{"compound": "trigonal ordered In0.25Al0.75Sb0.25As0.75", "space_group": "P3m1, #156", "system": "fixed GaAl3SbAs3 cell", "method": "HISS+SOC", "calculated band gap [eV]": 1.35}